Relaxed structures from a DFT study of interstitial O near the interface of SiO2 on 4H-SiC(11-20)

They can include metastable forms and reference structures, such as a clean host or a free molecule. Learned potentials proposed many of the starting structures, and made any amorphous part.

A periodic cell (C80H4O58Si106, charge +2), relaxed in r2SCAN:
248
Lattice="10.6618 0 0 0 10.0772 0 0.455 0.5969 26.1351" pbc="T T T"
C 1.234 9.402 0.185
Si 2.998 0.115 0.481
C 8.138 2.114 0.52
C 2.836 2.033 0.554
C 6.482 9.515 0.596
Si 8.18 0.213 0.715
Si 4.611 5.159 0.721
C 4.612 7.046 0.66
C 10.108 7.24 0.706
Si 6.392 7.62 0.658
Si 1.018 2.602 0.765
Si 6.359 2.715 0.757
C 0.951 4.509 0.787
C 6.371 4.586 0.812
Si 9.934 5.333 0.79
Si 1.26 7.459 0.774
O 0.355 10.006 0.932
C 3.677 9.607 2.14
Si 5.481 0.15 2.154
C 5.478 2.035 2.249
Si 3.712 2.652 2.18
Si 9.006 2.757 2.151
C 3.701 4.542 2.234
C 7.299 7.116 2.221
Si 3.761 7.704 2.229
Si 9.07 7.785 2.246
C 0.108 2.12 2.314
C 9.037 4.641 2.277
Si 1.936 5.146 2.292
Si 7.259 5.233 2.31
C 2.007 7.057 2.344
C 8.954 9.666 2.314
Si 10.64 0.293 2.486
Si 2.805 0.183 3.729
C 2.8 2.07 3.733
C 8.128 2.099 3.735
C 6.325 9.617 3.743
Si 8.073 0.204 3.816
Si 1.029 2.722 3.827
Si 6.35 2.693 3.789
C 1.034 4.595 3.828
C 6.357 4.582 3.813
Si 4.588 5.2 3.787
Si 9.919 5.227 3.819
C 4.62 7.101 3.766
C 9.93 7.126 3.782
Si 1.04 7.729 3.818
Si 6.389 7.734 3.769
C 1.028 9.622 3.79
Si 5.449 0.178 5.3
C 0.134 2.076 5.339
C 5.464 2.07 5.319
Si 3.69 2.694 5.3
Si 9.017 2.708 5.308
C 3.694 4.584 5.319
C 9.026 4.593 5.337
Si 7.248 5.218 5.342
C 1.929 7.117 5.339
C 7.26 7.115 5.312
Si 3.707 7.735 5.307
Si 9.028 7.746 5.328
C 3.679 9.624 5.279
C 9.009 9.639 5.324
Si 0.131 0.185 5.359
Si 1.926 5.224 5.354
Si 2.798 0.18 6.841
C 2.797 2.073 6.836
C 8.128 2.079 6.848
C 4.588 7.113 6.84
C 6.348 9.627 6.838
Si 8.123 0.185 6.866
Si 1.023 2.703 6.881
Si 6.351 2.699 6.863
C 1.029 4.59 6.878
C 6.358 4.587 6.87
Si 4.585 5.218 6.861
Si 9.916 5.223 6.873
C 9.919 7.119 6.858
Si 1.034 7.738 6.875
Si 6.363 7.739 6.85
C 1.023 9.626 6.871
C 5.46 2.073 8.399
C 10.79 2.078 8.416
Si 3.684 2.697 8.382
Si 9.015 2.704 8.397
C 3.694 4.585 8.395
C 9.025 4.59 8.401
Si 1.92 5.22 8.415
Si 7.25 5.221 8.403
C 1.923 7.115 8.402
C 7.254 7.115 8.384
Si 3.698 7.736 8.381
Si 9.028 7.741 8.399
C 3.686 9.624 8.378
C 9.015 9.63 8.396
Si 5.461 10.256 8.388
Si 10.79 10.262 8.412
C 2.788 2.069 9.909
C 8.121 2.076 9.935
Si 6.347 2.7 9.941
C 6.362 4.586 9.942
Si 4.588 5.216 9.932
Si 9.92 5.222 9.934
C 4.594 7.109 9.905
C 9.925 7.115 9.929
Si 1.035 7.741 9.941
Si 6.369 7.737 9.921
C 1.015 9.633 9.944
C 6.348 9.627 9.926
Si 2.792 10.253 9.924
Si 8.124 10.258 9.935
Si 1.014 2.703 9.96
C 1.032 4.588 9.952
Si 3.668 2.693 11.436
C 7.284 7.112 11.447
Si 3.706 7.723 11.436
C 5.443 2.073 11.487
C 10.774 2.091 11.524
Si 9.003 2.704 11.473
C 3.698 4.573 11.469
C 9.037 4.589 11.469
Si 1.931 5.223 11.488
Si 7.262 5.218 11.471
C 1.932 7.115 11.468
Si 9.055 7.745 11.471
C 3.68 9.613 11.463
C 9.01 9.632 11.468
Si 5.445 10.257 11.465
Si 10.784 10.269 11.489
C 2.739 2.045 12.922
C 4.653 7.049 12.908
C 8.08 2.052 13.015
Si 6.331 2.7 13.025
C 6.378 4.574 13.03
Si 4.601 5.17 13.011
Si 9.953 5.243 12.987
C 9.957 7.125 13.016
Si 6.392 7.742 12.961
Si 1.076 7.755 13.021
C 1.001 9.631 13.023
C 6.311 9.634 12.996
Si 2.767 10.243 12.996
Si 8.091 10.233 13.005
Si 1.015 2.74 13.072
C 1.085 4.634 13.062
Si 3.55 2.617 14.445
Si 3.868 7.681 14.414
Si 8.975 2.743 14.462
C 9.042 4.62 14.495
Si 7.295 5.303 14.51
C 2.082 7.226 14.54
C 7.265 7.162 14.507
Si 9.027 7.708 14.547
C 3.718 9.542 14.501
C 8.99 9.566 14.487
Si 10.702 10.227 14.53
C 5.357 2.036 14.604
C 10.725 2.046 14.599
C 3.728 4.508 14.598
Si 1.992 5.34 14.613
Si 5.477 10.212 14.594
H 8.504 9.946 15.394
H 2.877 2.092 15.649
O 4.761 7.26 15.746
O 0.967 5.071 15.842
O 3.068 9.497 15.808
O 5.5 2.695 15.863
O 6.439 4.996 15.87
Si 10.019 5.32 15.941
O 9.706 6.931 15.87
O 0.569 9.482 15.883
O 6.208 9.458 15.851
O 8.455 2.343 15.98
O 0.343 2.442 15.997
Si 4.981 4.304 16.001
Si 6.303 7.809 15.981
Si 1.786 8.42 15.978
Si 9.69 2.803 16.964
O 9.609 4.423 17.239
O 1.673 7.602 17.348
O 4.337 4.589 17.432
O 6.952 7.456 17.418
O 9.702 2.038 18.348
Si 7.17 8.107 18.898
O 8.611 8.861 18.942
Si 4.54 4.232 18.992
Si 1.734 7.763 18.954
O 5.856 9.034 19.123
O 3.318 7.974 19.227
O 4.019 2.747 19.259
O 6.11 4.291 19.345
O 0.638 8.892 19.356
O 3.68 10.374 19.631
O 1.38 6.437 19.82
Si 4.413 8.981 19.847
Si 9.312 2.067 19.914
O 3.713 5.249 19.904
Si 9.832 9.174 19.982
O 7.753 2.394 20.124
O 7.206 7.047 20.107
Si 3.296 1.705 20.23
O 1.71 1.983 20.235
O 9.689 0.618 20.475
Si 6.884 3.652 20.618
O 10.147 3.162 20.751
Si 2.437 5.671 20.79
Si 0.98 2.954 21.299
O 7.771 4.816 21.285
O 1.708 4.387 21.424
O 9.684 8.335 21.351
O 4.635 8.596 21.404
Si 7.156 6.283 21.524
O 5.824 3.222 21.741
O 3.721 1.76 21.79
O 5.621 6.226 22.046
O 2.999 6.593 22.009
Si 4.432 7.284 22.323
Si 5.008 2.186 22.64
O 8.005 6.979 22.712
O 1.026 2.282 22.789
Si 8.93 8.293 22.764
O 5.915 0.908 22.977
O 8.027 9.572 23.14
Si 7.217 0.667 23.89
O 8.122 2.017 23.913
O 4.542 7.757 23.871
O 10.055 8.135 23.928
O 4.543 2.864 24.028
O 10.063 3.806 24.034
Si 0.879 3.163 24.127
O 2.245 4.05 24.323
O 7.615 4.556 24.433
Si 8.674 3.302 24.721
Si 3.652 3.661 25.086
O 1.17 9.688 25.108
Si 4.102 8.235 25.321
Si 10.314 8.896 25.298
O 4.055 9.887 25.389
O 6.551 10.486 25.374
O 4.351 5.062 25.542
Si 7.792 5.789 25.494
O 7.494 7.417 25.466
O 0.782 2.47 25.597
O 2.609 7.585 25.636
O 9.31 10.128 25.556
H 6.042 2.875 25.729
O 9.405 5.661 25.682
H 1.929 5.467 26.033

A periodic cell (C80H4O58Si106, charge -2), relaxed in r2SCAN:
248
Lattice="10.6618 0 0 0 10.0772 0 0.455 0.5969 26.1351" pbc="T T T"
C 8.101 2.08 0.541
C 2.82 2.161 0.54
Si 8.088 0.189 0.73
Si 4.577 5.19 0.726
C 4.569 7.069 0.683
Si 6.35 7.604 0.676
C 1.062 9.55 0.655
C 6.387 9.499 0.658
Si 1.024 2.718 0.819
Si 6.333 2.691 0.765
C 0.956 4.587 0.831
C 6.35 4.569 0.81
Si 9.944 5.347 0.808
C 10.054 7.209 0.763
Si 1.198 7.715 0.861
Si 9.037 2.707 2.136
Si 5.38 0.12 2.171
Si 0.167 0.194 2.192
Si 3.689 2.63 2.153
C 7.283 7.092 2.239
Si 9.058 7.769 2.244
C 9.039 9.655 2.228
C 5.46 2.02 2.262
C 0.143 2.075 2.316
C 3.7 4.54 2.254
C 9.035 4.604 2.281
Si 1.941 5.194 2.302
Si 7.258 5.205 2.305
Si 3.731 7.764 2.267
C 3.702 9.571 2.298
C 1.991 7.061 2.366
Si 2.827 0.142 3.722
C 8.143 2.077 3.733
C 6.384 9.609 3.741
Si 8.142 0.184 3.755
C 2.805 2.049 3.751
Si 1.036 2.68 3.816
Si 6.354 2.663 3.771
C 1.036 4.569 3.836
C 6.363 4.554 3.82
Si 4.591 5.187 3.782
Si 9.926 5.207 3.807
C 4.625 7.07 3.797
C 9.928 7.109 3.798
Si 1.05 7.731 3.814
Si 6.382 7.729 3.768
C 1.031 9.612 3.768
Si 0.15 0.167 5.3
Si 5.472 0.154 5.279
C 5.474 2.051 5.325
Si 3.694 2.671 5.283
Si 9.028 2.686 5.289
C 3.699 4.563 5.332
C 9.032 4.575 5.342
Si 1.93 5.206 5.341
Si 7.254 5.201 5.33
C 7.268 7.097 5.324
Si 3.716 7.726 5.306
Si 9.037 7.732 5.316
C 3.695 9.611 5.331
C 9.032 9.622 5.313
C 0.14 2.059 5.352
C 1.935 7.1 5.356
Si 2.814 0.163 6.843
Si 8.139 0.169 6.837
C 2.806 2.059 6.848
C 8.136 2.064 6.848
Si 6.358 2.681 6.849
Si 6.371 7.724 6.843
C 6.364 9.612 6.846
Si 1.031 2.685 6.868
C 1.036 4.575 6.886
C 6.366 4.571 6.875
Si 4.59 5.202 6.851
Si 9.924 5.208 6.86
C 4.597 7.096 6.858
C 9.928 7.104 6.866
Si 1.043 7.729 6.865
C 1.033 9.615 6.862
C 5.469 2.062 8.403
C 10.798 2.066 8.42
Si 3.691 2.684 8.374
Si 9.023 2.689 8.383
C 3.702 4.573 8.403
C 9.033 4.578 8.403
Si 1.928 5.208 8.406
Si 7.257 5.207 8.394
C 1.932 7.104 8.411
C 7.263 7.102 8.393
Si 3.708 7.726 8.378
Si 9.037 7.73 8.388
C 3.696 9.613 8.4
C 9.026 9.618 8.392
Si 5.471 10.243 8.377
Si 10.803 10.249 8.388
C 2.797 2.061 9.915
C 8.129 2.067 9.932
Si 6.353 2.688 9.937
C 6.37 4.578 9.945
Si 4.594 5.206 9.928
Si 9.927 5.211 9.925
C 4.602 7.099 9.915
C 9.933 7.107 9.934
Si 1.044 7.732 9.934
Si 6.377 7.73 9.917
C 1.023 9.624 9.942
C 6.357 9.619 9.93
Si 2.803 10.244 9.922
Si 8.133 10.249 9.918
Si 1.023 2.692 9.95
C 1.04 4.58 9.955
Si 3.677 2.685 11.438
Si 3.714 7.718 11.435
C 5.453 2.071 11.49
C 10.781 2.085 11.517
Si 9.011 2.695 11.462
C 3.706 4.567 11.472
C 9.043 4.584 11.466
Si 1.939 5.215 11.483
Si 7.266 5.212 11.469
C 1.939 7.109 11.473
C 7.289 7.109 11.456
Si 9.06 7.74 11.464
C 3.687 9.608 11.47
C 9.016 9.627 11.464
Si 5.452 10.256 11.459
Si 10.792 10.262 11.475
C 2.744 2.043 12.923
C 4.656 7.044 12.914
C 8.089 2.054 12.998
Si 6.337 2.696 13.041
C 6.386 4.579 13.03
Si 4.604 5.167 13.01
Si 9.957 5.238 12.977
C 9.961 7.121 13.017
Si 6.392 7.746 12.962
Si 1.082 7.75 13.02
C 1.007 9.626 13.015
C 6.313 9.637 12.997
Si 2.773 10.24 12.995
Si 8.091 10.233 12.992
Si 1.026 2.732 13.058
C 1.089 4.63 13.061
Si 3.573 2.606 14.446
Si 8.981 2.74 14.437
Si 3.862 7.692 14.408
C 9.042 4.62 14.488
Si 7.29 5.31 14.508
C 2.08 7.22 14.55
C 7.266 7.171 14.516
Si 9.027 7.709 14.54
C 3.727 9.534 14.488
C 8.995 9.565 14.476
Si 10.704 10.228 14.508
C 10.727 2.047 14.571
C 5.361 2.052 14.572
C 3.729 4.509 14.595
Si 1.997 5.337 14.61
Si 5.454 10.235 14.582
H 8.508 9.946 15.381
H 2.88 2.094 15.643
O 4.762 7.279 15.746
O 0.967 5.071 15.841
O 3.07 9.495 15.818
O 6.204 9.485 15.841
O 5.476 2.708 15.886
O 6.438 5.019 15.872
Si 10.019 5.316 15.929
O 9.702 6.927 15.869
O 0.57 9.492 15.867
O 8.464 2.337 15.956
O 0.356 2.447 15.971
Si 4.987 4.3 15.999
Si 6.297 7.838 15.986
Si 1.79 8.43 15.976
Si 9.705 2.792 16.933
O 9.609 4.411 17.225
O 4.333 4.649 17.417
O 6.927 7.523 17.445
O 1.65 7.656 17.371
O 9.732 1.999 18.296
Si 7.124 8.177 18.935
Si 4.533 4.296 18.981
Si 1.7 7.851 18.977
O 8.564 8.936 18.986
O 5.808 9.109 19.14
O 4.112 2.774 19.218
O 6.093 4.424 19.347
O 3.281 8.081 19.251
O 0.582 8.965 19.366
O 3.639 10.456 19.734
O 1.356 6.526 19.832
Si 9.319 2.147 19.856
O 3.649 5.276 19.878
Si 4.38 9.064 19.91
O 7.761 2.512 19.969
Si 9.787 9.257 20.032
O 1.735 2.204 20.115
O 7.153 7.122 20.14
Si 3.295 1.841 20.242
O 9.656 0.715 20.482
O 10.143 3.289 20.612
Si 6.889 3.719 20.58
Si 2.407 5.744 20.804
Si 0.946 3.062 21.267
O 7.761 4.885 21.26
O 1.641 4.505 21.436
O 9.646 8.441 21.404
O 4.64 8.642 21.442
Si 7.137 6.337 21.561
O 5.891 3.187 21.688
O 3.691 1.971 21.789
O 2.998 6.671 21.991
O 5.608 6.29 22.097
Si 4.414 7.349 22.401
O 0.98 2.252 22.619
Si 4.985 2.305 22.687
O 8.032 6.998 22.717
Si 8.887 8.36 22.833
O 5.778 0.96 23.06
O 7.861 9.566 23.122
O 4.461 7.813 23.932
Si 7.096 0.658 23.963
O 8.002 1.989 23.957
O 4.628 3.175 23.976
O 10.153 3.464 24.025
O 10.017 8.222 23.976
Si 1.087 2.756 24.212
O 2.152 4.071 24.336
O 7.703 4.518 24.426
O 2.341 1.584 24.486
Si 8.743 3.219 24.733
Si 3.584 3.761 25.073
Si 3.997 8.329 25.399
Si 10.18 8.901 25.43
O 3.933 9.941 25.422
O 6.429 10.439 25.426
O 4.281 5.183 25.534
Si 7.822 5.739 25.513
O 7.493 7.375 25.495
O 0.784 9.913 25.502
O 9.022 10.03 25.534
H 6.011 2.867 25.737
O 9.438 5.608 25.687
O 2.488 7.75 25.689
O 0.607 2.566 25.835
Si 2.893 1.029 25.926
H 1.916 5.549 26.07

A periodic cell (C80H4O58Si106, charge -2), relaxed in r2SCAN:
248
Lattice="10.6618 0 0 0 10.0772 0 0.455 0.5969 26.1351" pbc="T T T"
C 8.114 2.106 0.528
Si 2.805 0.155 0.583
C 2.828 2.082 0.594
C 6.419 9.521 0.634
Si 8.117 0.204 0.716
Si 4.591 5.241 0.737
C 10.077 7.221 0.745
Si 6.306 7.606 0.681
C 1.085 9.517 0.75
Si 1.037 2.641 0.769
Si 6.341 2.73 0.768
C 0.948 4.537 0.784
C 6.359 4.581 0.82
Si 9.936 5.358 0.783
C 4.643 7.017 0.846
Si 1.225 7.672 0.85
Si 9.031 2.733 2.127
Si 5.448 0.147 2.152
Si 0.138 0.171 2.216
Si 3.704 2.674 2.181
C 7.317 7.118 2.245
Si 3.761 7.693 2.225
Si 9.07 7.768 2.235
C 3.679 9.617 2.177
C 9.029 9.66 2.235
C 5.469 2.038 2.262
C 0.131 2.058 2.265
C 3.692 4.539 2.257
C 9.042 4.621 2.274
Si 1.936 5.168 2.283
Si 7.258 5.239 2.297
C 2 7.035 2.361
Si 2.815 0.163 3.727
Si 8.133 0.194 3.75
C 2.803 2.054 3.749
C 8.142 2.089 3.724
C 6.364 9.617 3.73
Si 1.027 2.682 3.789
Si 6.357 2.689 3.772
C 1.03 4.563 3.823
C 6.359 4.578 3.816
Si 4.584 5.216 3.772
Si 9.926 5.215 3.8
C 4.614 7.111 3.827
C 9.941 7.116 3.796
Si 1.059 7.716 3.807
Si 6.386 7.726 3.758
C 1.04 9.608 3.765
Si 0.145 0.166 5.299
Si 5.473 0.166 5.276
C 0.138 2.059 5.329
C 5.473 2.061 5.319
Si 3.694 2.685 5.285
Si 9.026 2.694 5.284
C 3.7 4.573 5.327
C 9.029 4.581 5.335
Si 1.928 5.205 5.333
Si 7.251 5.212 5.327
C 7.267 7.107 5.322
Si 3.716 7.725 5.321
Si 9.037 7.733 5.31
C 3.697 9.616 5.297
C 9.024 9.625 5.303
C 1.937 7.1 5.354
Si 2.809 0.168 6.829
Si 8.137 0.171 6.834
C 2.804 2.062 6.84
C 8.136 2.066 6.841
Si 6.357 2.687 6.848
Si 6.37 7.726 6.842
C 6.361 9.616 6.837
Si 1.027 2.686 6.858
C 1.033 4.575 6.877
C 6.364 4.576 6.871
Si 4.588 5.207 6.852
Si 9.92 5.209 6.856
C 4.596 7.101 6.869
C 9.925 7.106 6.862
Si 1.041 7.726 6.863
C 1.03 9.615 6.854
C 5.468 2.062 8.397
C 10.797 2.064 8.411
Si 3.689 2.684 8.373
Si 9.021 2.689 8.381
C 3.7 4.572 8.398
C 9.031 4.577 8.397
Si 1.925 5.205 8.402
Si 7.255 5.207 8.393
C 1.929 7.102 8.407
C 7.261 7.103 8.389
Si 3.706 7.723 8.383
Si 9.035 7.728 8.386
C 3.693 9.613 8.383
C 9.023 9.617 8.385
Si 5.47 10.244 8.373
Si 10.801 10.247 8.387
C 2.796 2.056 9.91
C 8.128 2.063 9.929
Si 6.351 2.685 9.936
C 1.038 4.575 9.95
C 6.369 4.574 9.939
Si 4.592 5.201 9.928
Si 9.925 5.207 9.923
C 4.6 7.096 9.915
C 9.932 7.102 9.928
Si 1.042 7.727 9.934
Si 6.375 7.725 9.916
C 1.021 9.62 9.937
C 6.354 9.615 9.923
Si 2.8 10.24 9.917
Si 8.132 10.245 9.917
Si 1.022 2.687 9.951
Si 3.675 2.676 11.438
C 7.288 7.101 11.448
Si 3.713 7.709 11.438
C 5.452 2.063 11.485
C 10.781 2.077 11.519
Si 9.011 2.688 11.465
C 3.705 4.559 11.467
C 9.043 4.577 11.461
Si 1.938 5.207 11.482
Si 7.265 5.204 11.465
C 1.937 7.101 11.47
Si 9.059 7.732 11.462
C 3.685 9.6 11.463
C 9.014 9.619 11.46
Si 5.451 10.247 11.457
Si 10.791 10.254 11.478
C 2.741 2.03 12.921
C 4.655 7.032 12.912
C 8.093 2.044 13.001
Si 6.338 2.683 13.04
C 6.386 4.566 13.021
Si 4.605 5.154 13.009
Si 9.958 5.228 12.975
C 9.962 7.111 13.009
Si 1.082 7.739 13.023
Si 6.391 7.733 12.959
C 1.005 9.616 13.017
C 6.312 9.625 12.992
Si 2.772 10.227 12.997
Si 8.091 10.223 12.992
Si 1.024 2.722 13.071
C 1.089 4.619 13.056
Si 3.576 2.589 14.443
Si 3.863 7.674 14.413
Si 8.979 2.729 14.451
C 9.044 4.608 14.482
Si 7.294 5.296 14.5
C 2.081 7.202 14.547
C 7.269 7.154 14.502
Si 9.027 7.697 14.534
C 3.725 9.516 14.49
C 8.995 9.553 14.474
Si 10.704 10.214 14.52
C 5.364 2.03 14.565
C 10.723 2.033 14.599
C 3.733 4.49 14.588
Si 2.001 5.321 14.608
Si 5.455 10.212 14.586
H 8.504 9.928 15.38
H 2.879 2.076 15.638
O 4.769 7.255 15.742
O 0.966 5.041 15.831
O 3.068 9.469 15.819
O 6.211 9.456 15.834
O 5.477 2.681 15.878
O 6.443 4.992 15.858
Si 10.022 5.307 15.924
O 9.713 6.918 15.853
O 0.571 9.467 15.869
O 8.447 2.338 15.969
O 0.33 2.42 16.012
Si 4.993 4.274 15.995
Si 6.309 7.807 15.986
Si 1.787 8.4 15.99
Si 9.672 2.797 16.966
O 9.597 4.422 17.222
O 4.335 4.602 17.404
O 6.981 7.449 17.41
O 1.633 7.605 17.367
O 9.653 2.068 18.364
Si 7.133 8.116 18.914
Si 4.504 4.303 18.985
Si 1.687 7.804 18.985
O 8.569 8.887 18.965
O 5.812 9.043 19.002
O 3.245 8.113 19.23
O 3.865 2.88 19.3
O 6.075 4.287 19.328
O 0.563 8.918 19.348
O 3.788 10.495 19.545
O 3.725 5.413 19.805
O 1.366 6.467 19.835
Si 4.414 9.052 19.834
Si 9.289 2.126 19.947
Si 9.778 9.204 20.026
O 7.149 7.105 20.146
Si 3.271 1.732 20.245
O 7.754 2.513 20.172
O 1.664 1.896 20.261
O 9.624 0.661 20.483
O 10.173 3.205 20.748
Si 6.82 3.734 20.663
Si 2.475 5.716 20.79
Si 1.005 2.948 21.304
O 1.802 4.342 21.313
O 4.713 8.693 21.344
O 7.605 4.934 21.361
O 9.663 8.39 21.4
Si 6.979 6.418 21.63
O 5.746 3.217 21.722
O 3.681 1.769 21.8
O 2.989 6.571 22.015
O 5.474 6.465 22.115
Si 4.194 7.621 22.514
Si 4.959 2.195 22.673
O 7.996 7.033 22.747
O 1.023 2.305 22.796
Si 8.924 8.34 22.837
O 5.876 0.928 23.005
O 2.913 8.773 23.117
O 7.985 9.613 23.142
Si 7.164 0.668 23.945
O 8.058 2.033 23.939
O 4.52 2.909 24.037
O 10.042 3.758 24.044
O 10.08 8.248 23.979
O 4.752 7.756 24.107
Si 0.866 3.135 24.172
O 2.223 4.029 24.355
O 7.603 4.568 24.44
Si 3.469 8.658 24.618
Si 8.642 3.306 24.75
Si 3.648 3.685 25.136
Si 10.294 8.961 25.406
O 3.78 10.11 25.353
O 6.47 10.502 25.412
Si 7.777 5.801 25.517
O 7.514 7.423 25.518
O 0.945 9.97 25.531
O 9.145 10.102 25.535
O 0.762 2.459 25.647
O 4.333 5.08 25.576
O 2.467 7.802 25.634
H 6.024 2.878 25.745
O 9.396 5.624 25.689
H 1.936 5.537 26.054

A periodic cell (C80H4O58Si106), relaxed in r2SCAN:
248
Lattice="10.6618 0 0 0 10.0772 0 0.455 0.5969 26.1351" pbc="T T T"
Si 3.225 0.34 0.548
C 8.127 2.099 0.52
C 3.04 2.247 0.516
Si 8.106 0.194 0.733
Si 4.598 5.226 0.72
C 4.574 7.099 0.661
C 10.019 7.151 0.75
Si 6.359 7.631 0.677
C 0.763 9.402 0.719
C 6.413 9.528 0.655
O 1.632 0.369 0.756
Si 1.114 2.537 0.755
Si 6.357 2.719 0.773
C 0.959 4.483 0.798
C 6.347 4.591 0.821
Si 9.93 5.286 0.806
Si 1.153 7.606 0.86
Si 9.036 2.712 2.139
Si 5.508 0.156 2.227
C 0.12 2.019 2.247
Si 3.764 2.737 2.185
C 3.716 4.598 2.248
C 7.259 7.094 2.24
Si 3.737 7.73 2.239
C 3.759 9.633 2.187
Si 10.654 0.135 2.269
C 5.506 2.047 2.28
C 9.026 4.595 2.287
Si 1.926 5.158 2.287
Si 7.253 5.212 2.318
Si 9.029 7.74 2.251
C 8.92 9.625 2.286
C 1.993 7.041 2.357
Si 2.804 0.183 3.706
C 2.811 2.075 3.707
C 8.148 2.079 3.736
C 1.021 9.601 3.74
Si 8.104 0.187 3.808
Si 1.018 2.668 3.775
Si 6.374 2.688 3.803
C 1.026 4.554 3.815
C 6.358 4.576 3.828
Si 4.591 5.22 3.793
Si 9.918 5.2 3.814
C 4.612 7.115 3.78
C 9.918 7.103 3.791
Si 1.039 7.714 3.815
Si 6.381 7.73 3.786
C 6.358 9.612 3.782
Si 0.142 0.163 5.307
Si 5.452 0.169 5.308
C 0.143 2.054 5.321
C 5.468 2.062 5.324
Si 3.691 2.687 5.284
Si 9.03 2.688 5.299
C 3.694 4.577 5.317
C 9.028 4.575 5.341
Si 1.918 5.199 5.338
Si 7.254 5.207 5.347
C 1.923 7.096 5.343
C 7.26 7.101 5.323
Si 3.696 7.732 5.308
Si 9.031 7.729 5.327
C 3.674 9.621 5.278
C 9.023 9.619 5.32
Si 2.798 0.169 6.832
C 2.802 2.063 6.828
C 8.133 2.064 6.843
C 4.586 7.104 6.842
C 6.351 9.616 6.845
Si 8.131 0.17 6.854
Si 1.025 2.685 6.86
Si 6.354 2.687 6.863
C 1.03 4.573 6.873
C 6.359 4.576 6.874
Si 4.583 5.207 6.856
Si 9.918 5.207 6.869
C 9.92 7.102 6.862
Si 1.033 7.724 6.869
Si 6.362 7.728 6.852
C 1.024 9.613 6.85
C 5.464 2.063 8.399
C 10.794 2.064 8.403
Si 3.686 2.685 8.374
Si 9.018 2.688 8.39
C 3.695 4.574 8.392
C 9.026 4.576 8.399
Si 1.92 5.205 8.406
Si 7.251 5.207 8.403
C 1.923 7.102 8.401
C 7.254 7.102 8.387
Si 3.698 7.725 8.377
Si 9.029 7.728 8.395
C 3.686 9.614 8.374
C 9.017 9.616 8.39
Si 5.463 10.245 8.386
Si 10.794 10.247 8.392
C 2.792 2.057 9.903
C 8.123 2.064 9.93
Si 1.017 2.688 9.949
Si 6.348 2.687 9.944
C 1.033 4.575 9.946
C 6.364 4.575 9.94
Si 4.588 5.203 9.929
Si 9.92 5.207 9.93
C 4.594 7.097 9.902
C 9.926 7.103 9.928
Si 1.035 7.728 9.934
Si 6.368 7.727 9.92
C 1.016 9.62 9.933
C 6.348 9.616 9.926
Si 2.794 10.242 9.917
Si 8.125 10.246 9.926
Si 3.672 2.679 11.436
C 7.282 7.103 11.447
Si 3.706 7.712 11.431
C 5.448 2.066 11.487
C 10.776 2.079 11.51
Si 9.006 2.69 11.468
C 3.699 4.561 11.463
C 9.037 4.578 11.463
Si 1.932 5.209 11.481
Si 7.26 5.206 11.471
C 1.931 7.103 11.464
Si 9.053 7.734 11.466
C 3.68 9.602 11.457
C 9.009 9.621 11.462
Si 5.445 10.251 11.462
Si 10.785 10.257 11.476
C 2.739 2.034 12.915
C 4.65 7.036 12.903
C 8.087 2.047 13.002
Si 6.333 2.687 13.045
C 6.38 4.57 13.025
Si 4.599 5.158 13.007
Si 9.951 5.23 12.979
C 9.955 7.112 13.011
Si 1.074 7.742 13.016
Si 6.385 7.738 12.957
C 1 9.618 13.011
C 6.306 9.629 12.995
Si 2.766 10.232 12.992
Si 8.085 10.226 12.995
Si 1.022 2.724 13.058
C 1.082 4.621 13.054
Si 3.568 2.592 14.442
Si 8.979 2.729 14.45
Si 3.856 7.681 14.401
C 9.037 4.609 14.489
Si 7.286 5.298 14.504
C 2.074 7.208 14.538
C 7.263 7.158 14.502
Si 9.021 7.702 14.537
C 3.722 9.522 14.485
C 8.989 9.557 14.475
Si 10.698 10.219 14.511
C 5.357 2.039 14.573
C 10.726 2.038 14.577
C 3.724 4.497 14.587
Si 1.993 5.326 14.604
Si 5.449 10.221 14.588
H 8.501 9.937 15.38
H 2.87 2.079 15.634
O 4.755 7.258 15.736
O 0.963 5.062 15.835
O 3.062 9.478 15.814
O 6.199 9.46 15.842
O 5.466 2.696 15.887
O 6.431 5.007 15.867
Si 10.016 5.312 15.927
O 9.697 6.922 15.865
O 0.562 9.476 15.867
O 8.473 2.328 15.977
O 0.363 2.436 15.976
Si 4.98 4.289 15.989
Si 6.292 7.812 15.969
Si 1.781 8.412 15.964
Si 9.719 2.793 16.941
O 9.614 4.411 17.23
O 4.32 4.635 17.408
O 6.938 7.461 17.418
O 1.639 7.621 17.355
O 9.776 2.03 18.328
Si 7.142 8.108 18.9
Si 4.524 4.336 18.974
Si 1.69 7.83 18.952
O 8.575 8.873 18.962
O 5.836 9.039 19.111
O 3.252 8.125 19.233
O 3.931 2.897 19.318
O 6.098 4.354 19.309
O 0.58 8.941 19.357
O 3.811 10.503 19.649
O 1.37 6.504 19.832
Si 9.338 2.114 19.879
O 3.752 5.422 19.864
Si 4.408 9.049 19.859
O 7.785 2.49 20.009
Si 9.784 9.214 20.007
O 7.158 7.07 20.128
Si 3.303 1.782 20.27
O 1.7 1.95 20.258
O 9.634 0.664 20.482
Si 6.887 3.697 20.561
O 10.171 3.207 20.72
Si 2.454 5.74 20.771
Si 0.999 2.984 21.287
O 1.771 4.4 21.334
O 7.732 4.855 21.288
O 9.651 8.393 21.385
O 4.615 8.637 21.408
Si 7.12 6.319 21.558
O 5.847 3.182 21.653
O 3.7 1.84 21.835
O 2.978 6.64 22.019
O 5.596 6.296 22.119
Si 4.394 7.356 22.372
Si 5.016 2.257 22.655
O 8.008 6.989 22.722
O 1.045 2.351 22.779
Si 8.899 8.327 22.805
O 5.867 0.961 23.05
O 7.931 9.57 23.148
O 8.102 2.011 23.943
O 4.433 7.882 23.897
Si 7.176 0.675 23.957
O 4.612 3.076 23.973
O 10.043 3.801 23.999
O 10.023 8.168 23.96
Si 0.889 3.218 24.132
O 2.26 4.111 24.303
O 7.595 4.551 24.438
Si 8.673 3.306 24.738
Si 3.705 3.825 25.064
Si 3.987 8.327 25.373
Si 10.182 8.859 25.396
O 6.456 10.506 25.427
O 4.353 5.264 25.47
Si 7.781 5.777 25.515
O 7.484 7.41 25.491
O 0.82 9.849 25.467
O 3.917 9.97 25.461
O 0.787 2.525 25.579
O 9.063 10.024 25.555
H 6.04 2.877 25.748
O 9.386 5.587 25.699
O 2.49 7.738 25.683
H 1.918 5.493 26.056
